Simulation summary

Q: What does PBEsol ΔSCF on r2SCAN+rVV10 geometries give for a surface O atom (bonded to Si, and to Al of the adsorbate; accepting an H bond from O; 0.3 Å below the adsorbate-free surface's top heavy atom) beside the adsorbed product of the step O-H* + AlMe3 → O-AlMe2* + CH4 on α-quartz SiO₂(101̄0) with 7.6 vicinal silanols per nm² (adsorbed at an areal density of 0.76/nm²) (remark: its lab check passed, but had no case like this; the product may have lower forms)?
A: The O 1s BE (vs. E_vac of the adsorbate-free surface, one-point calibration to experiment) is 537.03 eV and the binding energy offset of the oxygen 1s photoemission peak from the substrate's own peak is -1.05 eV.

Task: estimate the HSE06 ΔSCF on r2SCAN+rVV10 geometries result for a surface O atom (bonded to 2 Hf, and to Mo of the adsorbate; 0.1 Å below the adsorbate-free surface's top heavy atom; O-Hf 2.16 to 2.19 Å, O-adsorbate Mo 1.92 Å) beside the adsorbed product of the step O-H* + O-MoO2Cl* → (O)2MoO2* + HCl (earlier: MoO2Cl2 binds at O-H and loses Cl as HCl) on hydroxylated (001) surface of monoclinic HfO₂ with 7.6 bridging OH groups per nm² (adsorbed at an areal density of 0.95/nm²) (remark: its lab check passed, but had no case like this; the product may have lower forms).
Answer: O 1s BE (vs. E_vac of the adsorbate-free surface, one-point calibration to experiment) 536.34 eV and binding energy offset of the oxygen 1s photoemission peak from the substrate's own peak 1.03 eV